Simulation summary

compound	space group	system	theory	remark	result
Sn5O6	P21/c	-	HSE	-	high-frequency relative permittivity 5.76; optical refractive index 2.40; birefringence 0.140; sub-bandgap reflectance 0.169; clamped-ion polarisability 27.7 Å³ per formula unit
GdH2NO5	P21	-	r2SCAN+rVV10	without LO-TO splitting	ω_max(Γ) 3720 1/cm
ZrMo2O8 (zirconium(IV) molybdate)	C2/m	for T = 300 K	r2SCAN+rVV10	-	upper cut-off frequency enclosing 50% of the integrated spectral thermal conductivity κ(ω) 56 1/cm; upper cut-off frequency enclosing 90% of the integrated spectral thermal conductivity κ(ω) 280 1/cm
AsCaMgSbSr	Cmc21	-	r2SCAN+rVV10	-	one-dimensional r.m.s. amplitude of vibration of strontium atoms at 298 K 0.110 Å; one-dimensional r.m.s. amplitude of vibration of calcium atoms at 298 K 0.102 Å; one-dimensional r.m.s. amplitude of vibration of magnesium atoms at 298 K 0.106 Å; one-dimensional r.m.s. amplitude of vibration of antimony atoms at 298 K 0.098 Å; one-dimensional r.m.s. amplitude of vibration of arsenic atoms at 298 K 0.091 Å
infinite-layer FeO2Sr	-	-	r2SCAN+U	-	average on-site IFC (Sr) 118 N/m; average on-site IFC (Fe) 186 N/m; average on-site IFC (O) 136 N/m
AlBiHf2Ni2	I-42d	-	r²SCAN	-	high-frequency relative permittivity 20.0; ε0 − ε∞ 5.56; optical refractive index 4.48; birefringence 0.035; sub-bandgap reflectance 0.403; clamped-ion polarisability 22.9 Å³ per formula unit
B1 titanium(IV) carbide	-	electron carriers	HSE06 + SOC	-	maximum power factor per unit relaxation time (PF/τ) at 300 K 0.37 ×10¹⁰ W/(m K² s); maximum power factor per unit relaxation time (PF/τ) at 600 K 1.6 ×10¹⁰ W/(m K² s); maximum power factor per unit relaxation time (PF/τ) at 900 K 4.0 ×10¹⁰ W/(m K² s)
NiPdSi2	P21/m	-	r²SCAN	-	rms displacement of Ni along the a axis at 298 K 0.065 Å; rms displacement of Ni along the b axis at 298 K 0.084 Å; Ni c-axis RMS displacement at 298 K 0.072 Å; rms displacement of Pd along the a axis at 298 K 0.065 Å; rms displacement of Pd along the b axis at 298 K 0.078 Å; Pd c-axis RMS displacement at 298 K 0.064 Å
Al2MgS2Se2	R-3m	-	r2SCAN+rVV10	-	Mg c-axis RMS displacement at 298 K 0.122 Å; rms thermal displacement of Mg atoms normal to the c axis at 298 K 0.106 Å; Al c-axis RMS displacement at 298 K 0.103 Å; rms thermal displacement of Al atoms normal to the c axis at 298 K 0.096 Å; Se c-axis RMS displacement at 298 K 0.105 Å; rms thermal displacement of Se atoms normal to the c axis at 298 K 0.091 Å
CdCu2GeS3Se	Cm	-	r²SCAN	-	⟨ε∞⟩ 8.83
LaAlGe (lanthanum aluminum germanide)	I41md	p-type transport	HSE06 + SOC	-	thermopower S with 1e+18 carriers/cm³ at 600 K 4 μV K⁻¹; thermopower S with 1e+19 carriers/cm³ at 600 K 7 μV K⁻¹; thermopower S with 1e+20 carriers/cm³ at 600 K 33 μV K⁻¹; thermopower S with 1e+21 carriers/cm³ at 600 K 64 μV K⁻¹
MgTiF6 (magnesium fluorotitanate)	R-3	electron carriers	r2SCAN + SOC	The electrons are so heavy that they may hop rather than move in bands, which the calculation assumes	thermopower S with 1e+18 carriers/cm³ at 900 K -938 μV K⁻¹; thermopower S with 1e+19 carriers/cm³ at 900 K -739 μV K⁻¹; thermopower S with 1e+20 carriers/cm³ at 900 K -541 μV K⁻¹; thermopower S with 1e+21 carriers/cm³ at 900 K -341 μV K⁻¹